compound  case  theory  remark  transition-state energy (relative to the separated reactants) [eV]  shift of the transition-state energy by the inhibitor (inhibited less uninhibited surface, each at its best site) [eV]
amorphous HfO<sub>2</sub> with 6.7 OH/nm²  reaction O-H* + GaCl3 → O-GaCl2* + HCl at a full inhibitor layer of (dimethylamino)trimethylsilane (bound by SiMe3(NMe2) + H* → SiC3H9* + C2H7N; 2.5 per nm²), less one molecule per cell,, cell footprint 1.19 nm²  HSE06-D3(BJ)//r²SCAN+rVV10  not checked against measurements; from a constrained structure, not a true saddle; one patch of a glass that a learned potential made; the true top may be higher  -1.51  -0.16